Calculated properties

Task: estimate the r²SCAN result for Th3SbN3 in C2/m, #12.
Answer: magnetization M 0.00 Bohr magnetons per atom

Q: What does r²SCAN give for a (001) slab of PdIrMo in P2/m, #10?
A: The work function φ is 4.78 eV.